Simulation summary

| Crystal | Symmetry | Theory | Magnetic moment [μB/atom] |
|---|---|---|---|
| Ba₂CaGa₂Al₂ | Immm | r2SCAN | 0.00 |